Simulation summary

Crystal, System, Method, Remark, ΔE_ads before reaction (negative if bound) [eV], Reaction energy relative to the separated reactants [eV]
"Si(111), with one H on each top Si atom", "etch step (*Si)2SiCl2 + HCl(g) → (*Si)SiCl3 + *SiH (HCl breaking the Si-Si back bond; once the site has reacted with 1 HCl), 1.15 nm² cell", HSE06-D3(BJ)//r²SCAN+rVV10, not checked against measurements, -0.25, -0.36